Simulation summary

Ca2O4Si (P212121, orthorhombic) / DFT-r2SCAN / formation energy per atom: -3.3 eV atom⁻¹; vs measured: Ca2O4Si (phase not stated): formation enthalpy = -538.5 kcal/mol (298 K)
Ni3PdSb3 (R-3m, rhombohedral) / r2SCAN+rVV10 / formation energy per atom: -0.3 eV atom⁻¹
Cu3Se5W (C2, monoclinic) / r2SCAN+rVV10 / formation energy per atom: -0.2 eV atom⁻¹
FNTi (P21/c, monoclinic), ISPIN = 1 / DFT-r2SCAN / formation energy per atom: -2.5 eV atom⁻¹
InAlSe2S (Pnma) / r2SCAN+rVV10 / formation energy per atom: -0.9 eV atom⁻¹
Cu2Zn3S4 (C2) / r2SCAN+rVV10 / formation energy per atom: -0.7 eV atom⁻¹
La6O8(O2) (C2/m) / DFT-r2SCAN / formation energy per atom: -3.5 eV atom⁻¹
FeMgNiO6Ru (R3, rhombohedral) / r2SCAN+U / formation energy per atom: -1.7 eV atom⁻¹
Al3Fe3H18Na2 (C2, monoclinic) / DFT-r2SCAN / formation energy per atom: -0.1 eV atom⁻¹
Ag2MnSSe3 (P63/mmc, hexagonal) / r2SCAN+rVV10 / formation energy per atom: -0.2 eV atom⁻¹
GaN3Zn3 (Pmn21, orthorhombic) / DFT-r2SCAN / formation energy per atom: -0.2 eV atom⁻¹
Gd4O5 (C2, monoclinic) / DFT-r2SCAN / formation energy per atom: -3.3 eV atom⁻¹